transition state of the gas-phase silylation Ni(Me-amd)2 + SiH4 → Ni(Me-amd)(SiH3) + HMe-amd, triplet path; HMe-amd: N,N'-dimethylacetamidine, Me-amd: N,N'-dimethylacetamidinate by ωB97X-D3(BJ) → r_Ni–N (breaking bond) 2.02 Å, Mayer bond index of the breaking Ni···N bond 0.66, r_H–Si (breaking bond) 1.79 Å, Mayer bond index of the breaking H···Si bond 0.48, bond-forming Ni···Si distance 2.52 Å, Mayer bond order of the developing nickel–silicon bond 0.48
the gas-phase ligand exchange Ni(Me-amd)2 + BH3 → NiH(Me-amd) + BH2N(C(CH3)(NCH3))(CH3), Me-amd: N,N'-dimethylacetamidinate by ωB97X-D3(BJ) → internuclear separation of the reacting Ni–N bond in the first reactant 1.92 Å, Ni–N Mayer bond order in the first reactant (reacting bond) 1.21, Hirshfeld charge q_Ni in reactant 1 0.18 e, B–H interatomic distance for the bond undergoing reaction in the second reactant 1.20 Å, Mayer bond index for the B-H bond that reacts in the second reactant 0.98, Hirshfeld partial charge on the B atom of the second reactant 0.18 e